Compound	Symmetry	Functional	Remark	Result
UPbNa₂Br₈	#10	r2SCAN+U	-	magnitude of the U spin magnetic moment with spin-orbit coupling 1.85 Bohr magnetons; net μ_spin (SOC) 1.90 μB per formula unit
Cu₂YLiP₂	#164	r2SCAN	metallic, and in good metals electrons carry most of the heat	κel at 300 K from the Wiedemann–Franz relation 18 W m-1 K-1; K/μ 1.52; longitudinal wave velocity 5.79 km s⁻¹; shear-wave speed cs 3.43 km s⁻¹; Debye velocity 3.80 km s⁻¹; T_Debye 459 K; κL,min 1.2 W m-1 K-1
ScBaBS₄	#11	r2SCAN	-	electron effective mass mn* (density of states) 1.8 mₑ; conduction band effective density of states Nc at 300 K 5.9e+19 cm⁻³; energy difference between the first and second conduction bands 0.38 eV; hole effective mass 0.91 mₑ; mdh* 1.7 mₑ; effective valence band density of states (300 K) 5.6e+19 cm⁻³
AlTiIr₂	#123	r2SCAN	-	average volume per atom 14 A^3/atom